GGA-PBEsol gives Bi3In3Se5Te in Cm, no. 8 a polycrystalline transverse sound velocity of 1.330 km s⁻¹ and a Debye temperature from elastic constants of 144.6 K.
HISS gives a (100) slab of Au2BiSn in Pmmn, no. 59 (8.8 Å thick) (remark: doubtful) a N(E) within ~0.2 eV of EF of 0.367 states/eV per atom.
r2SCAN+rVV10 gives Cd3Zn2S3Se2 in Imm2 a computed minimum direct band gap of 1.363 eV.
HSE06 hybrid DFT gives a neutral vacant Zn site (Va_Zn) (next to 2 Pt and 1 Zn) in PtY2Zn3 in Pmm2, no. 25 (24-atom supercell) a N(E) within ~0.4 eV of EF of 0.554 states/eV per atom.